DFT results

r2SCAN with a full core hole run on amorphous In-Ga-Zn-O (In:Ga:Zn = 3:2:1), O atom (neighbours Ga at 2.00 Å (which has 6 O), Zn at 2.02 Å (4 O), In at 2.19 Å (5 O), In at 2.35 Å (5 O)), defect-free, quenched sample 2, 1 eV broadening, energy scale calibrated to ZnO's measured peak (remark: not checked against measurements; a learned potential made the glass) finished: X-ray absorption cross-section σ at O K-edge peak 1 of 3 = 0.59 Mb, σ_abs at O K-edge peak 2 of 3 = 0.79 Mb, σ_peak (O K-edge XAS, peak 3 of 3) = 1.00 Mb
r2SCAN with a full core hole run on low-density amorphous InGaZnO4 (5.24 g/cm³), O atom (neighbours Ga at 1.85 Å (which has 4 O), Ga at 1.93 Å (5 O), Zn at 2.12 Å (4 O), In at 2.25 Å (6 O); 3.6 Å from the defect) at an O vacancy (charge 0; the missing O was bonded to 2 In and 1 Ga; nearest metals In at 1.7 Å, In at 1.8 Å, Ga at 2.2 Å, Ga at 2.9 Å and In at 3.4 Å), 1 eV broadening, energy scale calibrated to ZnO's measured peak (remark: not checked against measurements; a learned potential made the glass) finished: X-ray absorption cross-section σ at O K-edge peak 1 of 4 = 0.90 Mb, σ_abs at O K-edge peak 2 of 4 = 1.12 Mb, σ_peak (O K-edge XAS, peak 3 of 4) = 0.81 Mb, cross section at the 4th of 4 maxima in the O K-edge XANES = 0.37 Mb
r2SCAN with a full core hole run on non-crystalline In-Ga oxide of metal composition In:Ga = 1:2, O atom (neighbours Ga at 1.86 Å (which has 5 O), Ga at 1.90 Å (5 O), In at 2.09 Å (5 O)), defect-free, quenched sample 8, 1 eV broadening, energy scale calibrated to ZnO's measured peak (remark: not checked against measurements; a learned potential made the glass) finished: X-ray absorption cross-section σ at O K-edge peak 1 of 4 = 1.14 Mb, σ_abs at O K-edge peak 2 of 4 = 0.80 Mb, σ_peak (O K-edge XAS, peak 3 of 4) = 0.73 Mb, cross section at the 4th of 4 maxima in the O K-edge XANES = 0.51 Mb
r2SCAN with a full core hole run on amorphous Ga-Zn oxide (Ga:Zn = 1:1), O atom (neighbours Ga at 1.80 Å (which has 4 O), Zn at 1.98 Å (4 O), Ga at 2.02 Å (5 O)), defect-free, quenched sample 6, 1 eV broadening, energy scale calibrated to ZnO's measured peak (remark: not checked against measurements; a learned potential made the glass) finished: X-ray absorption cross-section σ at O K-edge peak 1 of 3 = 1.02 Mb, σ_abs at O K-edge peak 2 of 3 = 0.74 Mb, σ_peak (O K-edge XAS, peak 3 of 3) = 0.66 Mb
r2SCAN with a full core hole run on amorphous Ga-Zn oxide (Ga:Zn = 1:5), O atom (neighbours Zn at 1.90 Å (which has 4 O), Zn at 1.96 Å (4 O), Zn at 1.97 Å (4 O), Zn at 2.03 Å (4 O)), defect-free, quenched sample 4, 1 eV broadening, energy scale calibrated to ZnO's measured peak (remark: not checked against measurements; a learned potential made the glass) finished: X-ray absorption cross-section σ at O K-edge peak 1 of 3 = 0.94 Mb, σ_abs at O K-edge peak 2 of 3 = 0.86 Mb, σ_peak (O K-edge XAS, peak 3 of 3) = 0.87 Mb
LAK with a full core hole on r2SCAN geometries run on amorphous In-Ga-Zn oxide (In:Ga:Zn = 2:1:3), O atom (neighbours Ga at 1.86 Å (which has 4 O), Ga at 1.96 Å (5 O), In at 2.24 Å (6 O), Ga at 2.33 Å (5 O)), defect-free, quenched sample 1, 1 eV broadening, energy scale calibrated to ZnO's measured peak (remark: not checked against measurements; a learned potential made the glass) finished: X-ray absorption cross-section σ at O K-edge peak 1 of 2 = 1.30 Mb, σ_abs at O K-edge peak 2 of 2 = 0.64 Mb
LAK with a full core hole on r2SCAN geometries run on amorphous In-Ga oxide (In:Ga = 1:5), O atom (neighbours Ga at 1.86 Å (which has 4 O), Ga at 1.87 Å (4 O), Ga at 1.94 Å (5 O)), defect-free, quenched sample 3, 1 eV broadening, energy scale calibrated to ZnO's measured peak (remark: not checked against measurements; a learned potential made the glass) finished: X-ray absorption cross-section σ at O K-edge peak 1 of 4 = 1.05 Mb, σ_abs at O K-edge peak 2 of 4 = 1.12 Mb, σ_peak (O K-edge XAS, peak 3 of 4) = 0.99 Mb, cross section at the 4th of 4 maxima in the O K-edge XANES = 0.42 Mb
LAK with a full core hole on r2SCAN geometries run on non-crystalline Ga-Zn oxide of metal composition Ga:Zn = 5:1, O atom (of a hydroxyl; neighbours Ga at 1.86 Å (which has 4 O), Ga at 1.90 Å (5 O); H at 0.983 Å; 0.98 Å from the defect) at interstitial H (charge +1; as a hydroxyl; nearest metals Ga at 2.4 Å, Ga at 2.6 Å, Ga at 2.6 Å, Ga at 2.8 Å and Ga at 3.4 Å), 1 eV broadening, energy scale calibrated to ZnO's measured peak (remark: not checked against measurements; a learned potential made the glass; includes a lasting rearrangement of the glass) finished: σ_abs at the only O K-edge peak = 1.53 Mb
r2SCAN with half a core hole run on non-crystalline In-Ga oxide of metal composition In:Ga = 2:1, O atom (neighbours In at 2.05 Å (which has 6 O), In at 2.12 Å (6 O), In at 2.17 Å (6 O), In at 2.65 Å (5 O); 2.75 Å from the defect) at an O vacancy (charge 0; the missing O was bonded to 2 In and 1 Ga; nearest metals In at 1.6 Å, Ga at 1.7 Å, In at 2.6 Å, In at 3.3 Å and In at 3.6 Å), 1 eV broadening, energy scale calibrated to ZnO's measured peak (remark: not checked against measurements; a learned potential made the glass) finished: X-ray absorption cross-section σ at O K-edge peak 1 of 3 = 1.12 Mb, σ_abs at O K-edge peak 2 of 3 = 0.71 Mb, σ_peak (O K-edge XAS, peak 3 of 3) = 0.87 Mb
LAK with a full core hole on r2SCAN geometries run on non-crystalline In-Zn oxide of metal composition In:Zn = 1:2, O atom (neighbours Zn at 2.05 Å (which has 4 O), Zn at 2.07 Å (4 O), Zn at 2.07 Å (5 O), In at 2.16 Å (5 O)), defect-free, quenched sample 6, 1 eV broadening, energy scale calibrated to ZnO's measured peak (remark: not checked against measurements; a learned potential made the glass) finished: X-ray absorption cross-section σ at O K-edge peak 1 of 4 = 0.85 Mb, σ_abs at O K-edge peak 2 of 4 = 0.90 Mb, σ_peak (O K-edge XAS, peak 3 of 4) = 0.83 Mb, cross section at the 4th of 4 maxima in the O K-edge XANES = 0.51 Mb
LAK with a full core hole on r2SCAN geometries run on amorphous In-Ga-Zn oxide (In:Ga:Zn = 1:2:1), O atom (neighbours Ga at 1.85 Å (which has 5 O), Zn at 1.94 Å (4 O), In at 2.27 Å (5 O)), defect-free, quenched sample 6, 1 eV broadening, energy scale calibrated to ZnO's measured peak (remark: not checked against measurements; a learned potential made the glass) finished: X-ray absorption cross-section σ at O K-edge peak 1 of 3 = 0.88 Mb, σ_abs at O K-edge peak 2 of 3 = 0.93 Mb, σ_peak (O K-edge XAS, peak 3 of 3) = 0.89 Mb
LAK with a full core hole on r2SCAN geometries run on amorphous In-Ga-Zn-O (In:Ga:Zn = 2:1:1), O atom (neighbours Ga at 1.82 Å (which has 5 O), In at 2.15 Å (6 O), In at 2.30 Å (6 O), In at 2.53 Å (6 O)), defect-free, quenched sample 8, 1 eV broadening, energy scale calibrated to ZnO's measured peak (remark: not checked against measurements; a learned potential made the glass) finished: X-ray absorption cross-section σ at O K-edge peak 1 of 3 = 1.14 Mb, σ_abs at O K-edge peak 2 of 3 = 0.74 Mb, σ_peak (O K-edge XAS, peak 3 of 3) = 0.40 Mb
r2SCAN with a full core hole run on amorphous Ga-Zn oxide (Ga:Zn = 1:2), O atom (neighbours Ga at 1.86 Å (which has 5 O), Zn at 1.95 Å (4 O), Zn at 1.97 Å (4 O), Zn at 2.05 Å (4 O)), defect-free, quenched sample 6, 1 eV broadening, energy scale calibrated to ZnO's measured peak (remark: not checked against measurements; a learned potential made the glass) finished: X-ray absorption cross-section σ at O K-edge peak 1 of 2 = 1.80 Mb, σ_abs at O K-edge peak 2 of 2 = 0.57 Mb
LAK with a full core hole on r2SCAN geometries run on a-Ga2O3, O atom (neighbours Ga at 1.87 Å (which has 4 O), Ga at 1.93 Å (4 O), Ga at 1.94 Å (5 O)), defect-free, quenched sample 6, 1 eV broadening, energy scale calibrated to ZnO's measured peak (remark: not checked against measurements; a learned potential made the glass) finished: X-ray absorption cross-section σ at O K-edge peak 1 of 2 = 1.37 Mb, σ_abs at O K-edge peak 2 of 2 = 1.03 Mb